Computed values

YInSe3(010) surface (P21/m, #11) (8.3 Å thick film) was studied in HSE06, where its mean nearest-neighbor separation equals 2.640 Å, its slab thickness between the outermost nuclei equals 7.083 Å and its minimum interatomic distance equals 2.519 Å.
The Mn_Cr defect in Nb3Cr (Fm-3m, #225) (sublattice concentration 1/8) was studied in r²SCAN, where its a equals 6.388 Å, its ⟨d⟩ from the doped site to its 8 NNs equals 2.750 Å and its ΔV/V (per-atom volumes) equals -0.257 %.
Within HSE03+SOC, BaCaNi2Si2 (P4mm, #99) is found to have a DOS near EF (about ±0.4 eV) of 0.582 states/eV per atom.
Within SevenNet-l3i5 (machine-learned potential), Ba3Nb2TiO9 (P-3m1, #164) is found to have a C44 of 82.16 GPa, a highest Γ-point phonon frequency of the simulation cell of 565.5 cm^-1, a νH of 0.281, a longitudinal sound speed in the polycrystalline material of 6.443 km/s, an isotropic aggregate VS of 3.556 km/s and a Debye temperature from elastic constants of 490.1 K.